{"compound": "NaLaSn₂(P₂S₆)₂", "space_group": "P1, no. 1", "system": "gap: HSE06, wavelength: 1550, thickness: 500", "method": "r²SCAN with independent particles and HSE06's gap", "variation of the optical absorption onset with polarisation [eV]": 0.21, "linear absorption coefficient at a wavelength of 1550 nm [per μm]": 0.00, "theoretical maximum solar cell efficiency for a film 500 nm thick [%]": 3.3, "independent-particle electronic dielectric constant": 6.43, "Abbe coefficient": 10.8}
{"compound": "Zn₄Sn₂SeS₃Cl₈", "space_group": "Pm, no. 6", "method": "r²SCAN+rVV10 with independent particles and HSE06's gap", "variation of the optical absorption onset with polarisation [eV]": 0.92, "independent-particle electronic dielectric constant": 4.47, "theoretical maximum solar cell efficiency for a film 500 nm thick [%]": 7.8, "linear absorption coefficient at a wavelength of 589 nm [per μm]": 0.12}